Calculated properties

- Ta4Se9 (tantalum selenide) in Cm, no spin: r²SCAN+D4 energy of formation -0.77 eV per atom
- Cu3Bi2LuO3Se3 in Pmmn: DFT-HSE06 computed band gap 1.78 eV
- CaBr2 (calcium bromide) in Pa-3: r²SCAN+rVV10 energy of formation -2.28 eV per atom [measured: CaBr2 (Pnnm): formation enthalpy -682.8 kJ/mol]
- HfScLaCaO6 in Pc: r²SCAN+U, scaled to measurement energy of Mn²⁺'s emission from r2SCAN+U 2.20 eV
- C14 Ni3Nb2Si: DFT-PBEsol bulk modulus 233 GPa
- ordered inverse spinel In2MgO4 in P4122: DFT-r2SCAN energy of formation -2.15 eV per atom
- double perovskite TaScCa2O6: DFT-r2SCAN volume 12.2 Å³ per atom
- Ni5Be4Si2 (nickel beryllium silicide) in Immm, (123) surface, no spin: DFT-r2SCAN work function 5.06 eV
- (0001) ordered Cs0.5K1.5Se0.5S0.5 surface in R-3m: DFT-r2SCAN semilocal ionisation energy 2.38 eV, semilocal electron affinity -0.03 eV
- Pd3Au3Zn2Al4 in P-3m1, (11-20) surface: DFT-r2SCAN work function 4.78 eV
- Ta3Si (tantalum silicide) in Cmcm: DFT-r2SCAN volume 16.9 Å³ per atom
- GaBe2Hg2CuTe6 in C2: HSE06 with spin-orbit coupling computed band gap 1.20 eV
- Ti3CN2 in I4/mmm: DFT-r2SCAN volume 9.7 Å³ per atom
- Hf3Ti5V in P-62m: DFT-r2SCAN largest atomic moment 1.92 μB, magnetisation 0.06 T, size of the spin polarisation at Fermi level 31 %
- BiO2 (bismuth oxide) in P4/m: r²SCAN+rVV10 density 6.88 g/cm³, energy above competing phases 194 meV/atom, cohesive energy 3.69 eV/atom
- Mo20FeSi42 (molybdenum iron silicide) in P2: DFT-HSE06 computed band gap 0.18 eV
- CsAg2Cd4 in I4/mcm: r²SCAN+rVV10 volume 25.4 Å³ per atom
- Al6Cd6Cu6GeS17 in Cm: r²SCANh net moment 0.00 μB per atom
- NbGaSi22O48 in C2: DFT-HSE06 computed band gap 4.91 eV
- LaSr2N2Cl in P-3m1: DFT-r2SCAN computed band gap 1.42 eV
- Pt2Ga3 intermetallic in P-3m1, (10-10) surface: DFT-r2SCAN work function 4.54 eV
- AlTa2Sc2C2Cl in P63/mmc: DFT-r2SCAN net moment 0.00 μB per atom
- LaNi2P2 (lanthanum nickel phosphide) in I4/mmm, (102) surface, no spin: DFT-r2SCAN work function 4.04 eV
- Ba2Mg2As2Se in R-3m: DFT-HSE06 computed least direct gap 2.38 eV, computed band gap with spin-orbit coupling 1.72 eV